First-principles data

Formula, Space group, Case, Method, Remark, Result
GaZn3Sr4, Pmm2, -, LDA, doubtful: it relaxed to a cell whose proportions differ from the given one's by over 8%, mean density of states in a window of roughly ±0.2 eV centred on E_F 0.887 states/eV per atom
Fe3Re5, Cmmm, on the lattice of Mn5Fe3, LDA, -, mean density of states in a window of roughly ±0.2 eV centred on E_F 0.697 states/eV per atom
Lu3O, R-3c, -, r²SCAN, -, mean density of states in a window of roughly ±0.2 eV centred on E_F 0.901 states/eV per atom
Ir6Ru2Cr, C2/m, "+1.6% biaxial strain in the (001) plane, other dimensions held", PBEsol, -, mean density of states in a window of roughly ±0.2 eV centred on E_F 0.942 states/eV per atom; strain energy per atom 17.99 meV atom⁻¹; mean biaxial stress (tension positive) 12.52 GPa
Al4NiLa2Ge2, I4/mmm, -1.2% biaxial strain in the (100) plane, r²SCAN, -, mean density of states in a window of roughly ±0.2 eV centred on E_F 0.496 states/eV per atom; strain energy per atom 3.405 meV atom⁻¹; mean biaxial stress (tension positive) -2.264 GPa
PtB, I4/mmm, -, rSCAN, -, mean density of states in a window of roughly ±0.2 eV centred on E_F 0.093 states/eV per atom
NiZr2GeSi, C2/m, "+2.4% biaxial strain in the (001) plane, other dimensions held", r²SCAN, -, mean density of states in a window of roughly ±0.2 eV centred on E_F 0.539 states/eV per atom; strain energy per atom 19.94 meV atom⁻¹; mean biaxial stress (tension positive) 7.703 GPa
Co3NiAl2, Cm, +0.8% biaxial strain in the (100) plane, PBEsol, -, mean density of states in a window of roughly ±0.2 eV centred on E_F 1.095 states/eV per atom; spin polarisation of the electronic states near the Fermi level -38.27 %; largest local magnetic moment (spin contribution) 1.091 μ_B; strain energy per atom 0.274 meV atom⁻¹; mean biaxial stress (tension positive) 0.467 GPa
MnLaBaO4, I4mm, -, SCAN, -, mean density of states in a window of roughly ±0.2 eV centred on E_F 0.135 states/eV per atom; spin polarisation of the electronic states near the Fermi level 100 %; largest local magnetic moment (spin contribution) 3.737 μ_B
Zn4Ag5W, P4/mmm, -, r2SCAN+rVV10, -, mean density of states in a window of roughly ±0.2 eV centred on E_F 0.349 states/eV per atom
Cr3Si, Pm-3n, -, HSE06, -, mean density of states in a window of roughly ±0.2 eV centred on E_F 0.408 states/eV per atom
1T-NbS2, -, -, HSE06+D3(BJ), -, mean density of states in a window of roughly ±0.2 eV centred on E_F 0.430 states/eV per atom; average electron speed at the Fermi level 5.950 10⁵ m/s
CN, P63mc, -, vdW-DF-cx, -, mean density of states in a window of roughly ±0.2 eV centred on E_F 0.430 states/eV per atom; average electron speed at the Fermi level 5.225 10⁵ m/s
SrIrPb, P4/nmm, at 4 GPa, PBEsol, -, mean density of states in a window of roughly ±0.2 eV centred on E_F 0.558 states/eV per atom
Co2NiTi, P4/mmm, at 7.5 GPa, SCAN, doubtful, mean density of states in a window of roughly ±0.2 eV centred on E_F 0.393 states/eV per atom; average electron speed at the Fermi level 3.772 10⁵ m/s; spin polarisation of the electronic states near the Fermi level -85.37 %; largest local magnetic moment (spin contribution) 1.323 μ_B
Nb3Au2, I4/mmm, "+3% uniaxial strain along [001], other dimensions held", r²SCAN, -, mean density of states in a window of roughly ±0.2 eV centred on E_F 0.690 states/eV per atom; strain energy per atom 12.33 meV atom⁻¹; uniaxial stress (tension positive) 7.377 GPa